Simulation summary

formula; symmetry; theory; mean distance from Pd to its 6 nearest neighbours [Å]; mean distance from Ir to its 6 nearest neighbours [Å]
Ta4IrPdNi2Si8; Cm; r2SCAN meta-GGA; 2.493; 2.470